When Nb5Mo3 [#123] (uniaxial [001] strain of -2.4%) is calculated with SOGGA, the DOS near E_F (about ±0.2 eV) is 0.768 states/eV per atom, the strain energy per atom is 9.824 meV per atom and the uniaxial stress (tension positive) is -7.768 GPa.
When CdPbAs2 [#40] is calculated with GAM, the DOS near E_F (about ±0.4 eV) is 0.273 states/eV per atom.
When Mg4Au8Al3Si [#221] is calculated with SevenNet-l3i5 (machine-learned potential) (remark: without LO-TO splitting), the highest-frequency Γ mode without LO–TO splitting is 247 cm^-1.
When Cu2HgSiS2Te2 [#42] is calculated with r2SCAN meta-GGA (remark: doubtful: the gap is so narrow that the bands may be inverted), the effective mass of electrons is 0.16 m₀.
We ran rVV10 on C34H42N6NiS4 [#2] (remark: doubtful: the cell isn't fully relaxed) and found that its computed band gap is 0.5 eV.
We ran HSE06 hybrid DFT on BaAgLiSe2 [Cmme] and found that its ρ is 5.424 g/cm³, its mean NN distance is 2.653 Å, its cell parameter a is 5.876 Å, its b is 14.49 Å, its unit-cell edge length c is 5.897 Å and its mean Li-site bond distance (CN = 2) is 2.371 Å.
We ran HSE06 hybrid DFT on Mg3Al2S6 [#146] (lattice parameters set to Mg3Al2Se6 values) and found that its computed band gap is 3.5 eV.
We ran DFT (PBEsol) on Sn3SSeTe [#8] and found that its computed band gap is 0.0 eV.
We ran HSE06 hybrid DFT on NaNbS3 [Amm2] and found that its computed minimum direct energy gap is 1.470 eV.
We ran MS1 on β1-Cu3Al [Fm-3m] and found that its atomic volume is 12 Å^3/atom.
We ran DFT (PBEsol) on PbAl2ZrO6 [R32] and found that its atomic volume is 10 Å^3/atom.
When AlSiTe3 [#12] is calculated with r²SCAN+D3(BJ), the ρ is 4.995 g/cm³, the mean NN distance is 2.527 Å, the cell parameter a is 6.844 Å, the b is 11.86 Å, the unit-cell edge length c is 7.521 Å and the β angle of the conventional unit cell is 107.5 °.
When Mo4GeC2P [#187] is calculated with r2SCAN meta-GGA, the DOS near E_F (about ±0.2 eV) is 0.615 states/eV per atom.
When In2Y2B3N7 [#44] is calculated with HSE06 hybrid DFT, the computed minimum direct energy gap is 1.026 eV.
We ran EAM (force field) on TiNi2Pt [#123] (+3% biaxial strain parallel to (001), zero out-of-plane strain) (remark: doubtful: it relaxed to a cell whose proportions differ from the given one's by over 8%) and found that its strain energy per atom is 24.08 meV per atom and its average in-plane stress (tensile positive) is 9.100 GPa.
We ran DFT-LDA on Cd4S2SeTe [#156] (uniaxial [0001] strain of -3%) and found that its strain energy per atom is 4.729 meV per atom and its uniaxial stress (tension positive) is -1.764 GPa.
When Sc2V2AsP3O16 [Cm] (spins ferromagnetic) is calculated with r2SCAN meta-GGA, the magnetic moment is 0.2 Bohr magnetons per atom.
We ran DFT (PBEsol) on Ir2Rh4Al3Ga3 [Pmmm] and found that its atomic volume is 13 Å^3/atom.
We ran SCAN on PbSnSe3 [#38] (remark: doubtful: the cells may differ in a second way, such as a distortion that only some of them made, so their differences needn't come from the stated change) and found that its DOS near E_F (about ±0.2 eV) is 0.179 states/eV per atom.
When zirconium orthogermanate (ZrGeO4) [#14] is calculated with SCAN, the harmonic mean of the directional hole effective masses is 1.936 m₀.
We ran DFT (PBEsol) on NbIrGa5 [#123] (lattice parameters set to ZrIrGa5 values) and found that its DOS near E_F (about ±0.2 eV) is 0.491 states/eV per atom.
We ran DFT (PBEsol) on CaNi3O4 [#223] and found that its E_form is -1.5 eV per atom.
We ran HSE06 hybrid DFT on Cd3Zn5S4Se4 [P3m1] and found that its computed band gap is 1.8 eV.
When Ru2Sn3Pb [Fmm2] is calculated with DFT (PBEsol), the DOS near E_F (about ±0.2 eV) is 0.734 states/eV per atom, the modulus of rigidity (Hill average) is 62.63 GPa, the Young's modulus (Voigt–Reuss–Hill average) is 161.4 GPa, the Voigt-Reuss-Hill Poisson ratio ν_VRH is 0.289, the longitudinal wave speed c_L in a polycrystal is 4.433 km s⁻¹ and the S-wave velocity of the polycrystalline material is 2.416 km s⁻¹.